| Crystal | Case | Functional | Shortest nonbonded distance from adsorbate Cl to surface Cl [Å] | Largest change in W-Cl bond length on adsorption [Å] |
|---|---|---|---|---|
| WCl₅ on 1 ML Cl-capped Si(111) (one Cl atop each top Si) | non-dissociative adsorption, θ = 0.87 nm⁻² | r²SCAN+rVV10 | 3.55 | 0.003 |